{"compound": "amorphous In-Ga-Zn oxide (In:Ga:Zn = 1:1:2)", "system": "Ga atom (bonded to 4 O; 3.24 Å from the defect) at interstitial H (charge -1; as a hydroxyl; nearest metals Zn at 2.4 Å, Zn at 2.4 Å, Zn at 2.5 Å, Zn at 2.8 Å and In at 2.9 Å)", "method": "HSE06 on r2SCAN geometries", "remark": "such values missed their lab check; a learned potential made the glass; it may ionize in a larger cell; metals trap two of the electrons, and in HSE06 such forms are almost never as stable as charge +1; includes a lasting rearrangement of the glass", "C_Q (e²qQ/h) of ⁷¹Ga [MHz]": 9.6}
{"compound": "amorphous oxide of Ga and Zn in the atomic ratio 2:1", "system": "Ga atom (bonded to 4 O; 3.66 Å from the defect) at an O vacancy holding one H (charge -1; as H on metal; the missing O was bonded to 2 Ga and 1 Zn; nearest metals Ga at 1.8 Å, Ga at 1.9 Å, Ga at 3.1 Å, Ga at 3.1 Å and Zn at 3.3 Å)", "method": "r2SCAN", "remark": "such values missed their lab check; a learned potential made the glass; metals trap two of the electrons", "C_Q (e²qQ/h) of ⁷¹Ga [MHz]": -14.4, "electric-field-gradient (EFG) asymmetry η": 0.21}
{"compound": "amorphous oxide of In and Ga in the atomic ratio 1:5", "system": "Ga atom (bonded to 4 O; 3.24 Å from the defect) at an O vacancy with two H 4.0 and 5.8 Å away (charge +2; as one H on metal and a hydroxyl; the missing O was bonded to 3 Ga; the metals nearest to the vacant site are Ga at 2.1 Å, Ga at 2.2 Å, Ga at 2.6 Å, Ga at 2.8 Å and Ga at 3.0 Å)", "method": "HSE06 on r2SCAN geometries", "remark": "such values missed their lab check; a learned potential made the glass; includes a lasting rearrangement of the glass", "C_Q (e²qQ/h) of ⁷¹Ga [MHz]": -14.1}
{"compound": "amorphous oxide of In and Ga in the atomic ratio 3:1", "system": "Ga atom (bonded to 6 O; 3.65 Å from the defect) at interstitial H (charge -1; as H on metal; nearest metals Ga at 1.7 Å, In at 2.3 Å, Ga at 2.9 Å, Ga at 3.2 Å and In at 3.3 Å)", "method": "LAK on r2SCAN geometries", "remark": "such values missed their lab check; a learned potential made the glass; usually not the lowest form at this charge", "C_Q (e²qQ/h) of ⁷¹Ga [MHz]": 12.6}
{"compound": "amorphous In-Ga oxide (In:Ga = 1:1)", "system": "Ga atom (bonded to 4 O; 3.17 Å from the defect) at an O vacancy (charge +2; the missing O was bonded to 3 Ga; nearest metals Ga at 2.0 Å, Ga at 2.2 Å, Ga at 2.3 Å, Ga at 3.2 Å and In at 3.5 Å)", "method": "r2SCAN", "remark": "such values missed their lab check; a learned potential made the glass; the sign means little, as η is near 1", "C_Q (e²qQ/h) of ⁷¹Ga [MHz]": -9.9, "electric-field-gradient (EFG) asymmetry η": 0.97}
{"compound": "amorphous oxide of In and Ga in the atomic ratio 2:1", "system": "Ga atom (bonded to 5 O; 1.98 Å from the defect) at an O vacancy (charge +2; the missing O was bonded to 2 In and 1 Ga; nearest metals Ga at 2.0 Å, In at 2.2 Å, In at 2.6 Å, In at 3.0 Å and Ga at 3.4 Å)", "method": "HSE06 on r2SCAN geometries", "remark": "such values missed their lab check; a learned potential made the glass", "C_Q (e²qQ/h) of ⁷¹Ga [MHz]": -22.4}
{"compound": "amorphous oxide of Ga and Zn in the atomic ratio 1:1", "system": "Ga atom (bonded to 5 O at 1.83 to 2.19 Å), melt-quench model no. 4, without defects", "method": "r2SCAN", "remark": "such values missed their lab check; a learned potential made the glass", "C_Q (e²qQ/h) of ⁷¹Ga [MHz]": -17.2, "electric-field-gradient (EFG) asymmetry η": 0.49}
{"compound": "amorphous Ga-Zn oxide (Ga:Zn = 5:1)", "system": "Ga atom (bonded to 4 O; 2.61 Å from the defect) at an O vacancy with one H 3.9 Å away (charge +1; as H on metal; the missing O was bonded to 3 Ga; the metals nearest to the vacant site are Ga at 1.8 Å, Ga at 2.1 Å, Ga at 2.4 Å, Ga at 2.9 Å and Ga at 3.2 Å)", "method": "HSE06 on r2SCAN geometries", "remark": "such values missed their lab check; a learned potential made the glass", "C_Q (e²qQ/h) of ⁷¹Ga [MHz]": 22.2}